According to hybrid DFT (HSE06), tetragonal VZn₂Ga [P4/mmm] has a lowest zone-center optical phonon frequency (negative if imaginary) of 156.7 cm^-1.
According to evGW@r2SCAN, orthorhombic SnPb₂SiO₈ [Cmmm] has a calculated electronic band gap of 0.73 eV.
At the PBEsol+U level, MgZn4SSe4 [R3m] shows a m_h* (harmonic average over directions) of 0.342 m0.
According to hybrid DFT (HSE06), monoclinic CuAlW₂O₈ [C2/c] has an E_form of -2.09 eV/atom.
According to DFT-PBEsol, orthorhombic Ca₂PdCuN₂ [Pmmm] (remark: doubtful: it relaxed to a cell whose proportions differ from the given one's by over 8%) has a longitudinal sound velocity v_l (polycrystalline) of 5.893 km/s, a polycrystalline transverse sound velocity of 3.205 km/s and a θ_D^el of 426.7 K.
According to MACE-MPA-0 (machine-learned potential), KLiZn3O4 [Cm] has an E_form of -1.62 eV/atom.
At the rVV10 level, trigonal AuIn₂SnBi [P3m1] shows a volume of 29.3 Å^3/atom.
According to DFT-PBEsol, orthorhombic TiRu₃RhAl₃ [Amm2] (remark: without LO-TO splitting) has a highest-frequency Γ mode without LO–TO splitting of 355 cm^-1.
According to DFT (r2SCAN), RuIr7 [Fm-3m] has a DOS within ~0.2 eV of E_F of 0.828 states/eV per atom.
At the hybrid DFT (HSE06) level, cubic Mg₂Y [Fd3̄m] shows a DOS within ~0.2 eV of E_F of 0.734 states/eV per atom.
At the DFT-PBEsol level, trigonal LaSc₂NO₂ [P3̄m1] shows a ρ(300 K) of 11.8 μΩ-cm.
At the DFT-PBEsol level, Pt2ZnCu5 [I4/mmm] shows a ρ(300 K) of 3.6 μΩ-cm.
At the DFT (r2SCAN) level, hexagonal V₂W₃C₂N₃ [P6̄m2] shows a ρ(300 K) of 67.1 μΩ-cm.
According to hybrid DFT (HSE06), InGaAsBi [P-4m2] has a calculated electronic band gap of 0.00 eV.
According to PET-OMat-S (machine-learned potential), VRhGe [F-43m] has a Voigt–Reuss–Hill shear modulus of 63.54 GPa, an E_VRH of 169.2 GPa, an elastic constant C11 of 229.2 GPa, an elastic constant C12 of 136.3 GPa, an elastic constant C44 of 78.37 GPa and a Poisson's ratio (Voigt–Reuss–Hill average) of 0.331.
At the MS0 level, cubic Cu [Fm3̄m] (+2% uniaxial strain parallel to [001]) shows a basal-plane resistivity scaling figure of merit (ρ_0λ) of 6.492 10⁻¹⁶ Ω m², a c-axis resistivity–mean free path product of 6.400 10⁻¹⁶ Ω m², a strain-induced change in total energy of 1.327 meV per atom and a uniaxial stress (tension positive) of 2.401 GPa.
According to PET-MAD-S 1.6+D3(BJ) (machine-learned potential), BaMgNF [P4/nmm] has a lowest zone-center optical phonon frequency (negative if imaginary) of 65.43 cm^-1.
At the PET-MAD-S 1.6+D3(BJ) (machine-learned potential) level, Cs3AuBr2 [I4/mmm] shows an elastic constant C44 of 2.87 GPa, a Poisson's ratio (Voigt–Reuss–Hill average) of 0.281, a longitudinal sound velocity v_l (polycrystalline) of 2.088 km/s, a polycrystalline transverse sound velocity of 1.153 km/s and a θ_D^el of 106.2 K.
According to OFR2, trigonal InAl₂P₂Bi [P3m1] (with the lattice vectors of InAl₂P₂Sb) has a calculated electronic band gap of 0.00 eV.
At the SevenNet-0+D3(BJ) (machine-learned potential) level, Ga4Se3S [P63mc] (+2.4% biaxial strain in the (0001) plane, other dimensions held) shows a lowest zone-center optical phonon frequency (negative if imaginary) of 10.98 cm^-1.
At the OFR2 level, tetragonal MgFeO₂ [I4₁/amd] shows a magnetic moment of 1.00 μB/atom.
At the hybrid DFT (HSE06) level, rhombohedral Cs₂KAl₃Bi₃H₃ [R3] shows a calculated electronic band gap of 1.15 eV.
According to EAM (force field), trigonal Fe₂Co [P3̄m1] (+3% equibiaxial strain in (0001), other strain components zero) (remark: without LO-TO splitting) has a highest-frequency Γ mode without LO–TO splitting of 290 cm^-1.
At the hybrid DFT (HSE06) level, rhombohedral Ga₅P₃Sb₂ [R3m] (+0.8% uniaxial strain parallel to [112̄0]) shows a calculated electronic band gap of 0.35 eV.